Simulation summary

Formula, Functional, Nearest-neighbour Al_ads–Ir_surf distance [angstrom], Shortest adsorbate-surface Al-Al bond length [angstrom], Intramolecular Al–Cl bond length of the adsorbed species [angstrom]
AlCl adsorbed on Al/Ir-terminated IrAl(110), rev-vdW-DF2, 2.45, 2.89, 2.10